compound; symmetry; system; functional; remark; result
TiSnSiO6; P1, No. 1; -; rigid-ion Morse (force field); -; elastic Debye temperature 414.6 K
nitratine (NaNO3); R-3c; -; PBEsol+D3; -; calculated band gap 2.97 eV
TaHf5CN5; P3m1, No. 156; point defect W_Ta, 1 in 4; r2SCAN; doubtful: the cells may differ in a second way, such as a distortion that only some of them made, so their differences needn't come from the stated change; "lattice constant a 3.205 Å; lattice constant c 15.61 Å; mean distance from the doped site to its 6 nearest neighbours 2.257 Å; change in volume per atom -0.025 %"
W2MoS5Se; Cm, No. 8; nanosheet, 1 layer; PBE+D3(BJ); -; calculated band gap 1.79 eV
GaAl2P3; Imm2; (010) surface, 17.4 Å film; PBEsol; -; electron affinity 4.49 eV
AlSc4N5 (100); I4/m, No. 87; 13.9 Å film; PBEsol; -; "mean distance to the nearest neighbour 2.095 Å; distance between the film's outermost nuclei 13.28 Å; shortest distance between two atoms 1.952 Å"
GaZnAlO4; R3m, No. 160; point defect Ga_Al×, 28-atom cell, from the pure elements; PBE; doubtful: it includes the strain energy of another functional's geometry; defect formation energy 2.43 eV
HfZr4N5; I4/m, No. 87; point defect Cl_N (next to 2 Hf and 4 Zr), 1 in 20; PBE; -; density of states within about 0.4 eV of the Fermi level 0.353 states/eV per atom